Bi2(CO3)3 (space group Cm)
functional: HSE06 with spin-orbit coupling
band gap with spin-orbit coupling in HSE06: 3.71 eV
spin splitting at the valence edge in HSE06: 3 meV
spin splitting at the conduction edge in HSE06: 45 meV
linear coefficient of the conduction edge's spin splitting in HSE06: 0.31 eV Å
share of Rashba's pattern in the conduction edge's spins in HSE06: 42 %
share of the conduction edge's spins on one axis in HSE06: 73 %

Ga8WO12Se2 (space group Pm)
functional: HSE06 with spin-orbit coupling
band gap with spin-orbit coupling in HSE06: 1.67 eV
spin splitting at the valence edge in HSE06: 525 meV
spin splitting at the conduction edge in HSE06: 220 meV
valley splitting of the valence edge in HSE06: 525 meV
excess of the least direct gap over the band gap with spin-orbit coupling in HSE06: 0.04 eV